First-principles data

r²SCAN molecular dynamics run on surface of amorphous InGaZnO4, initially bare, where 0.9 O per nm² are each replaced by 2 Br, recoil ejection of ZnBr from the surface, single trajectory, E_recoil = 12.58 eV, ZnBr with its bridging ligands kicked collectively along the outward normal, 2 Zn–O + 1 Zn–Br + 1 Br–Zn bonds to the surface, Zn depth 1.53 Å below the top atom, cell area 1.16 nm², 0 K (remark: a learned potential made the glass) finished: rise of the ZnBr (at 14.11 fs) = 0.570 Å, rise of the ZnBr (at 25.51 fs) = 1.01 Å, rise of the ZnBr (at 39.84 fs) = 1.54 Å, rise of the ZnBr (at 55.27 fs) = 2.07 Å, rise of the ZnBr (at 71.54 fs) = 2.58 Å, rise of the ZnBr (at 88.47 fs) = 3.06 Å
optB88-vdW//rev-vdW-DF2 run on reaction NH3* + F* → NH2* + HF* on Ru(0001) precovered with 13.8 O per nm², lateral cell area: 1.02 nm² (remark: the same calculation in rev-vdW-DF2 missed its lab check on clean surfaces' barriers; the layer rearranges into a higher form than its reference, and a lower one may exist) finished: activation barrier from the separately adsorbed reactants = 0.48 eV, reverse activation barrier from the separately adsorbed products = 0.71 eV, energy of the transition state less that on the clean surface, both relative to the gas = 1.64 eV
HSE06 run on O vacancy with one H inside, in amorphous InSnO (cation ratio In:Sn = 9:1), averaged over sites (remark: a learned potential made the glass; not checked against measurements; leaves out levels buried in the valence band, so may be too shallow; some of its traps are shallow in r2SCAN, and may ionise in a larger cell) finished: filled Kohn-Sham defect level relative to the conduction band minimum (charge -1) = -0.44 eV
r²SCAN-D4//ωB97X-D3(BJ) run on product complex of the gas-phase protolysis Sc(acac)3 + HCl → Sc(acac)2Cl + Hacac, singlet; Hacac: acetylacetone (enol), acac: acetylacetonate (remark: not checked against measurements) finished: enthalpy at 298 K relative to the separated reactants = -39.0 kJ/mol
harmonic transition-state theory on RPBE//rev-vdW-DF2 run on formation of CH* and H* from CH2* on the Al/Ir-terminated IrAl(110) slab with Al(CH3) preadsorbed at a surface density of 5.9 nm⁻², lateral cell area: 1.02 nm² (remark: the layer rearranges into a higher form than its reference, and a lower one may exist; may be too fast, as any rise to the separated fragments isn't counted) finished: log10 of the forward rate constant in s⁻¹ (200 °C) = 4.4, log10 of the forward rate constant in s⁻¹ (300 °C) = 5.9, log10 of the forward rate constant in s⁻¹ (400 °C) = 7.0
PBEsol + transition-state theory with r²SCAN vibrations run on the W adatom on Si-terminated C11b WSi2(101), ideal cut, lowest-energy termination (remark: the same calculation in r2SCAN missed its lab check on pure metals' adatoms; this ideal face wouldn't be stable in equilibrium; may not be converged with the cell's size) finished: log10 of the surface mass-transport diffusivity δD in cm³/s at 100 °C (along [010], stoichiometric crystal) = -52.0, log10 of the surface mass-transport diffusivity δD in cm³/s at 300 °C (along [010], stoichiometric crystal) = -37.0, log10 of the surface mass-transport diffusivity δD in cm³/s at 400 °C (along [010], stoichiometric crystal) = -32.9
HSE06 run on GaP, substitutional N impurity at the P site next to a missing Ga atom, charge -1, spin 1, about C3v symmetry, nucleus: P with 4 Ga at 2.36 to 2.37 Å, 3.92 Å from the atom with the most spin, mean of 3 alike finished: net spin on the atom (in its Voronoi cell) = 0.030 electrons, net s spin on the atom (in its PAW sphere) = 0.001 electrons, net p spin on the atom (in its PAW sphere) = 0.018 electrons
HSE06 on r²SCAN+rVV10 geometries run on single-layer ZrS2 stacked on polar single-layer CuInP2Se6, (√3×√3)R30° on (1×1), polar layer strained to fit, with ZrS2 on its Cu-free face and its dipole pointing away from that face (remark: not checked against measurements) finished: calculated band gap = 1.30 eV
HSE06 run on O vacancy with 2 La in place of Hf and Zr beside it near the interface of orthorhombic Hf0.5Zr0.5O2(100) on amorphous Al2O3, d_int = 0.0 Å (in a-Al2O3, from interface #1) (remark: one site in one model; a lower structure may be missing; a hybrid's energy for a metal is a doubtful reference; not checked against measurements) finished: passivation reaction energy (negative if exothermic) exchanging atoms with double hcp La, hcp Hf and hcp Zr (Fermi level at mid-gap of orthorhombic Hf0.5Zr0.5O2) = 2.45 eV
r²SCAN+rVV10//rev-vdW-DF2 run on CF3C(O)CO on Ir(100) (remark: the same calculation in rev-vdW-DF2 missed its lab check) finished: formation energy (against H2O(g), CH4(g), HF(g) and H2(g)) = 5.50 eV
r²SCAN ΔSCF run on amorphous InGaZnO_x (In/Ga/Zn molar ratio 1/4/1), Ga atom (with a share of the trapped electrons; neighbours O at 1.97, 2.01 and 2.04 Å; nearest metal Zn at 2.90 Å; 1.65 Å from the defect) at an O vacancy with one H 3.1 Å away (charge -1; as H on metal; the missing O was bonded to 3 Ga; the metals nearest to the vacant site are Ga at 1.6 Å, Ga at 2.3 Å, Ga at 2.6 Å, Ga at 3.0 Å and Zn at 3.2 Å) (remark: not checked against measurements; a learned potential made the glass; it may ionize in a larger cell; metals trap two of the electrons, and in HSE06 such forms are almost never as stable as charge +1; includes a lasting rearrangement of the glass; without the cell's charged background, about 0.2 eV higher per unit of positive charge) finished: core-level Ga 2p binding-energy shift (relative to its element's mean in the defect-free film) = -1.32 eV
HSE06 run on monoclinic O2Zr (space group P21/c, no. 14), substitutional Al impurity at the Zr site next to a substitutional Cl impurity at the O site, charge -1, spin 1/2, on the O site with 3 Zr at a mean 2.09 Å, about C1 symmetry, nucleus: Zr with 7 O at 2.07 to 2.27 Å, 3.19 Å from the atom with the most spin (remark: hardly checked against measurements for such a metal; much of the isotropic part may be the PAW potential's error; the isotropic part is numerically unsure by about 3 MHz; the orbital term is left out, and may be large; the isotropic part lacks core polarization) finished: principal ⁹¹Zr hyperfine value (smallest in size) = 17.6 MHz, principal ⁹¹Zr hyperfine value (middle in size) = 35.4 MHz, principal ⁹¹Zr hyperfine value (largest in size) = 41.6 MHz